Computed values

compound  case  functional  remark  areal density of contacts from the film's Zn to the electrode's Al [per nm²]  shortest length of contacts from the film's Zn to the electrode's Al [Å]  mean length of contacts from the film's Zn to the electrode's Al [Å]  areal density of contacts from the film's Zn to the electrode's Co [per nm²]  shortest length of contacts from the film's Zn to the electrode's Co [Å]  mean length of contacts from the film's Zn to the electrode's Co [Å]
(0001)-oriented wurtzite ZnO between short-circuited (110)-oriented CoAl electrodes  8 cation planes thick, CsCl-type CoAl strained to fit the film, single domain, at the interface that the polarization points toward  r²SCAN+rVV10  not checked against measurements; an interface reacted  11.1  2.56  2.66  17.7  2.64  2.78